Simulation summary

Formula  Case  lab value  Functional  Remark  Result
NaTaO3/Ba0.5Sr0.5TiO3 heterostructure on KTaO3(001)  -  -  a dielectric-dependent hybrid + SOC  -  valence band offset of the first layer with respect to the second layer -0.388 eV; computed bandgap of the first layer 4.064 eV; computed bandgap of the second layer 3.223 eV
Co on top of 6H-SiC(0001)  -  Co on SiC (6H): Schottky barrier for electrons 1.39 eV (300 K, n-type, linear fit in T, C-V)  r2SCAN with HSE06 band edges  this method failed its lab check  Ec − EF at the interface 1.33 eV; EF − Ev at the interface 1.58 eV
I4/mmm NbPd3(101) on F-43m BP(110)  -  -  r2SCAN+rVV10 with HSE06 band edges  this method failed a lab check: a barrier's change between two metals on one substrate  Ec − EF at the interface 1.30 eV; EF − Ev at the interface 0.65 eV
hexagonal MnAs(10-10) on top of tetragonal Ga2AsP(100) [zincblende (110)]  -  -  r2SCAN+rVV10  this method failed a lab check: work of separation  separation work 1.54 J m-2
Cu3Au(111) on orthorhombic perovskite-type NaTaO3(120)  -  -  r2SCAN+rVV10  this method failed a lab check: a work of adhesion's change between two substrates  ideal work of separation (W_sep) 0.53 J m-2; work of adhesion Wad (at most 2γ_metal) 0.53 J m-2; equilibrium wetting angle θeq 132 °
hexagonal Ti2AlC(0001) on top of tetragonal InGaP2(112) [zincblende (110)]  -  -  r2SCAN+rVV10  this method failed a lab check: work of separation  separation work 3.29 J m-2
rhombohedral PtTe(0001) on a trigonal Te(10-10) substrate  -  -  r2SCAN+rVV10 with HSE06 band edges  this method failed a lab check: a barrier's change between two metals on one substrate  Ec − EF at the interface 0.43 eV; EF − Ev at the interface -0.01 eV
O in place of As at the interface of Ag(110) on GaAs(110)  2.2×10¹⁴ per cm²  -  hybrid DFT (HSE06)  an idealized interface; the same calculation in r2SCAN failed its lab check on Si and Ge  substitutional impurity energy on the arsenic site in the bulk region of GaAs, referenced to the principal interface site 1.45 eV; E_rel (As site, GaAs atomic layer 2, main interface site = 0) 0.44 eV; site energy w.r.t. the main interface site (substituting for As, 1st GaAs atomic layer) 0.00 eV